{"compound": "Zr6Si2Al", "space_group": "P-62m, #189", "method": "r2SCAN-L", "N(E) within ~0.2 eV of EF [states/eV per atom]": 1.084}
{"compound": "RhPt2Al2", "space_group": "C2/m", "method": "TM", "N(E) within ~0.4 eV of EF [states/eV per atom]": 0.230}